First-principles data

| Crystal | Space group | Case | Functional | Result |
|---|---|---|---|---|
| tetragonal AlGa2InSb4 | P-42m, no. 111 | +2% isotropic strain within the (001) plane | SevenNet-l3i5 (machine-learned potential) | strain energy 3.725 meV atom⁻¹; average in-plane stress (σ_xx + σ_yy)/2 (tensile > 0) 0.944 GPa |
| tetragonal PtCaSiGe2 | I4mm, no. 107 | -1.2% isotropic strain within the (110) plane | PET-OMat-S (machine-learned potential) | strain energy 2.058 meV atom⁻¹; average in-plane stress (σ_xx + σ_yy)/2 (tensile > 0) -1.418 GPa |
| SiSn | P63mc | +2% biaxial strain in the (0001) plane, other dimensions held | LDA | strain energy 10.23 meV atom⁻¹; average in-plane stress (σ_xx + σ_yy)/2 (tensile > 0) 2.901 GPa |
| laitakarite (Bi4Se3) | - | under uniaxial strain of -3% in the [1-100] direction | rVV10 | strain energy 3.290 meV atom⁻¹; uniaxial stress σ (positive in tension) -1.185 GPa |
| hexagonal Mg3BN3 | - | +0.75% isotropic strain within the (0001) plane | rev-vdW-DF2 | strain energy 0.954 meV atom⁻¹; average in-plane stress (σ_xx + σ_yy)/2 (tensile > 0) 1.538 GPa |
| rhombohedral Al4GaAsSb4 | R3m, no. 160 | (0001)-plane biaxial strain: +3%, cell clamped out of plane | HSE06 | strain energy 20.99 meV atom⁻¹; average in-plane stress (σ_xx + σ_yy)/2 (tensile > 0) 3.733 GPa |
| orthorhombic CdMgSeS | Pmm2, no. 25 | -0.75% isotropic strain within the (001) plane | r2SCAN | strain energy 1.029 meV atom⁻¹; average in-plane stress (σ_xx + σ_yy)/2 (tensile > 0) -1.090 GPa |
| monoclinic Sc2SiGeO7 | Cm, no. 8 | -2.25% isotropic strain within the (001) plane | PBEsol | strain energy 7.084 meV atom⁻¹; average in-plane stress (σ_xx + σ_yy)/2 (tensile > 0) -4.385 GPa |
| tetragonal TaP | I4_1md, no. 109 | under uniaxial strain of -3.6% in the [001] direction | revTPSS | strain energy 15.65 meV atom⁻¹; uniaxial stress σ (positive in tension) -8.965 GPa |
| chalcopyrite GaCuS2 | - | +0.75% isotropic strain within the (001) plane | MS-PBEl | strain energy 0.365 meV atom⁻¹; average in-plane stress (σ_xx + σ_yy)/2 (tensile > 0) 0.742 GPa |
| wurtzite InAs | P63mc | -4.5% biaxial strain in the (0001) plane | GFN1-xTB (tight binding) | strain energy 30.56 meV atom⁻¹; average in-plane stress (σ_xx + σ_yy)/2 (tensile > 0) -3.895 GPa |
| orthorhombic KTe | Pbam, no. 55 | (001)-plane biaxial strain: -2.4%, cell clamped out of plane | r2SCAN | strain energy 5.243 meV atom⁻¹; average in-plane stress (σ_xx + σ_yy)/2 (tensile > 0) -1.030 GPa |
| orthorhombic Ca2PF | Pmmn, no. 59 | +1% isotropic strain within the (001) plane | PBEsol | strain energy 1.408 meV atom⁻¹; average in-plane stress (σ_xx + σ_yy)/2 (tensile > 0) 1.073 GPa |
| cubic CaSiO3 perovskite | - | uniaxially strained by +2% along [001], zero transverse strain | r2SCAN | strain energy 4.160 meV atom⁻¹; uniaxial stress σ (positive in tension) 7.080 GPa |
| monoclinic ordered In0.5Ga0.5As | Cm, no. 8 | +0.75% isotropic strain within the (001) plane | PBEsol | strain energy 0.929 meV atom⁻¹; average in-plane stress (σ_xx + σ_yy)/2 (tensile > 0) 0.775 GPa |
| wurtzite ZnS | P6_3mc, no. 186 | +2.25% [1-100]/[0001] shear strain | Stillinger-Weber (force field) | strain energy 0.646 meV atom⁻¹; shear stress 0.473 GPa |